Au4InSn3 [Pmm2], on the lattice of Au4AgSn3 | DFT-HSE06 | wavenumber of the lowest-lying optical phonon at the Brillouin zone centre (negative if imaginary) 30.41 cm⁻¹